Calculated properties

## h-BN (space group P63/mmc), +3.6% uniaxial strain along [1-100]
GW (G0W0@PBE) results
calculated electronic band gap: 4.88 eV
experimental value: unstrained BN (hexagonal, P63/mmc): band gap 6.4 eV (approximate)

## Al$_{4}$Ni (space group C2/m, monoclinic), at 5 GPa
DFT (LDA) results
lattice constant a: 9.044 Å
b: 2.721 Å
unit-cell edge length c: 6.530 Å
mass per unit volume: 4.080 g/cm³
mean nearest-neighbour (NN) spacing: 2.495 Å
smallest first-neighbour distance of nickel: 2.475 Å

## Co$_{4}$MgO$_{5}$ (space group P3m1, trigonal)
PBE+U results
volume: 12.2 Å³/atom

## Ta3W2N5 (space group Amm2)
MACE-MPA-0 (machine-learned potential) results
bulk modulus B$_{0}$: 413 GPa

## GeSiCSn (space group Pmm2, orthorhombic)
DFT (PBEsol) results
lattice constant a: 3.235 Å
b: 3.968 Å
unit-cell edge length c: 5.551 Å
mass per unit volume: 5.394 g/cm³
mean nearest-neighbour (NN) spacing: 2.112 Å

## Mg4SSe2Te (space group P3m1)
DFT (PBE) results
bulk modulus B$_{0}$: 43 GPa

## SnTiPb$_{2}$O$_{6}$ (space group Fm-3m, cubic)
DFT (PBE) results
remark: doubtful: it includes the strain energy of another functional's geometry
E$_{form}$: -1.85 eV per atom

## Pd$_{3}$Rb$_{2}$Te$_{4}$ (space group Fddd, orthorhombic), +2% uniaxial strain along [100]
DFT (PBE) results
conduction-band effective mass: 0.55 mₑ

## SnSi3 (space group P3m1), +0.8% biaxial strain in the (0001) plane
hybrid DFT (HSE06) results
calculated smallest direct gap: 0.474 eV

## GaAgPtIn (space group F-43m, cubic)
DFT (PBEsol) results
mean carrier speed at the Fermi energy: 7.825 10⁵ m/s

## Sn4S7Se (space group R3m)
PET-MAD-S 1.6 (machine-learned potential) results
lowest optical phonon frequency at Γ (imaginary shown as negative): 61.35 cm⁻¹

## GeSn$_{3}$S$_{5}$Se$_{3}$ (space group Pm, monoclinic)
optB88-vdW results
volume: 24.1 Å³/atom